Ca₂PoCl₂ in R3̄m, #166 | rev-vdW-DF2 | theoretical minimum vertical gap of the isolated monolayer minus its band gap 0.22 eV | isolated-layer ionization energy IE (work function if metallic) 4.99 eV | vacuum potential step across an isolated monolayer 0.00 eV | theoretical Eg(monolayer) − Eg(bulk) 0.16 eV | isolated-layer net areal moment density m/A 0 μB per nm²
nickel hydride in Pm3̄m, #221 | DFT (r2SCAN) | net spin moment 0.14 μB/atom
Cu₃RbS₃ in Pm3̄n, #223 | DFT (r2SCAN) | net spin moment 0.00 μB/atom
Cr₂KF₆ in F222, #22 | r2SCAN+U | mean atomic volume 17.1 Å³ per atom
Ti₉N in C2/m, #12 | DFT (r2SCAN) | mean atomic volume 16.0 Å³ per atom
V₂ZrMnO₈ in I4̄, #82 | r2SCAN+U | mean atomic volume 10.7 Å³ per atom
Cu₄Os₄La₅Br₂ in P3̄m1, #164 | DFT (PBE) | calculated density 8.00 g cm⁻³ | atomisation energy per atom 5.26 eV atom⁻¹ | density of states at the Fermi level 0.74 per eV per atom
Pb₂KBr₅ in I4/mcm, #140 | r2SCAN+rVV10 | formation enthalpy -1.30 eV atom⁻¹
Bi₂TlO₄Br in P4/nbm, #125 | hybrid DFT (HSE06) | theoretical lowest direct bandgap 2.69 eV
LiCoFe4O8 in R3m | r2SCAN+U | calculated density 4.72 g cm⁻³
Mg2In4GaSn in P4/mmm | DFT (PBE) | net spin moment 0.00 μB/atom
AuPS₄ in P1̄, #2 | hybrid DFT (HSE06) | theoretical lowest direct bandgap 2.27 eV
Rh₂GaRbSe₆ in C2/m, #12 | r2SCAN+rVV10 | theoretical electronic band gap 0.00 eV
ThBeN₂ in R3̄m, #166 | DFT (r2SCAN) | formation enthalpy -1.47 eV atom⁻¹
K3Pd4F12 in P4/mmm | hybrid DFT (HSE06) | theoretical lowest direct bandgap 1.52 eV
TiNi2B2C in I4/mmm | DFT (r2SCAN) | K0 227 GPa